DFT results

Within r2SCAN+rVV10//rev-vdW-DF2, the reaction MoO2Cl2* → MoO2Cl* + Cl* on Mo(110) precovered with 5.3 Cl per nm² (1.12 nm² cell) (remark: the same calculation in rev-vdW-DF2 missed its lab check on clean surfaces' barriers; the layer rearranges into a higher form than its reference, and a lower one may exist; an adsorbed state may be short-lived; it may split as it lands) is found to have an intrinsic activation energy of the surface step, from the adsorbed reactant of 0.19 eV.
decomposition of surface-bound CH3NCH to CH3NC* and H* on Ru/Si-terminated CsCl-type RuSi (110) was studied in RPBE//rev-vdW-DF2, where its intrinsic activation energy of the surface step, from the adsorbed reactant equals 1.16 eV.
Within optB88-vdW//rev-vdW-DF2, the loss of one H atom from adsorbed CHCHCH to the Hf/N-terminated HfN(100) surface, leaving CHCHC* and H* (remark: the same calculation in rev-vdW-DF2 missed its lab check; the program warned about an electronic state; a much lower path may exist) is found to have an intrinsic activation energy of the surface step, from the adsorbed reactant of 1.64 eV.
the elementary step CH2CO* + * → CH2C* + O* on Ru(10-15) was studied in rev-vdW-DF2 (remark: this method missed its lab check), where its intrinsic activation energy of the surface step, from the adsorbed reactant equals 0.40 eV and its saddle-point energy with respect to the gaseous reactant equals -1.98 eV.
the reaction TiHNCl* → TiHCl* + N* on N/Ti-terminated TiN(100) was studied in optB88-vdW//rev-vdW-DF2 (remark: the same calculation in rev-vdW-DF2 missed its lab check), where its intrinsic activation energy of the surface step, from the adsorbed reactant equals 3.07 eV.
the loss of one Cl atom from adsorbed AlCl3 to the Al/Ni-terminated NiAl(110) surface, leaving AlCl2* and Cl* was studied in r2SCAN+rVV10//rev-vdW-DF2 (remark: the same calculation in rev-vdW-DF2 missed its lab check), where its intrinsic activation energy of the surface step, from the adsorbed reactant equals 0.31 eV and its saddle-point energy with respect to the gaseous reactant equals -1.52 eV.
Within optB88-vdW//rev-vdW-DF2, AlBrCl_ads → AlBr_ads + Cl_ads on aluminum-terminated Al3Ti(110) (remark: the same calculation in rev-vdW-DF2 missed its lab check) is found to have an intrinsic activation energy of the surface step, from the adsorbed reactant of 0.38 eV.
CH3OH* -> CH3O* + H* on PtSi(011) with Si termination, in the b < a < c setting was studied in r2SCAN+rVV10//rev-vdW-DF2 (remark: the same calculation in rev-vdW-DF2 missed its lab check), where its intrinsic activation energy of the surface step, from the adsorbed reactant equals 0.33 eV and its saddle-point energy with respect to the gaseous reactant equals -0.69 eV.
Within RPBE//rev-vdW-DF2, the reaction AlFI2* → AlI2* + F* on Al/Rh-terminated RhAl(110) (remark: a bond is so stretched that an adsorbate may be little more than its pieces; only an estimate, as no saddle converged) is found to have an intrinsic activation energy of the surface step, from the adsorbed reactant of 1.06 eV.
Within RPBE//rev-vdW-DF2, CH3CCH* -> CH2CCH* + H* on IrSi(011) with Si termination, in the b < a < c setting is found to have an intrinsic activation energy of the surface step, from the adsorbed reactant of 1.12 eV and a saddle-point energy with respect to the gaseous reactant of -0.18 eV.
Within rev-vdW-DF2, SiHCl3(ads) → SiCl3(ads) + H(ads) on TiSi(210) (Si termination, b < c < a setting) (remark: this method missed its lab check) is found to have an intrinsic activation energy of the surface step, from the adsorbed reactant of 0.02 eV and a saddle-point energy with respect to the gaseous reactant of -1.43 eV.
Within optB88-vdW//rev-vdW-DF2, the loss of one H atom from adsorbed CH3 to the Al/Co-terminated CoAl(110) surface, leaving CH2* and H* (remark: the same calculation in rev-vdW-DF2 missed its lab check) is found to have an intrinsic activation energy of the surface step, from the adsorbed reactant of 0.43 eV.